First-principles data

Task: estimate the r2SCAN+rVV10 result for one Mo atom on a free-standing 1H-MoTe2 sheet with an O impurity on one Te site of the upper surface (at the site of strongest binding).
Answer: shortest Mo-Te distance 2.68 angstrom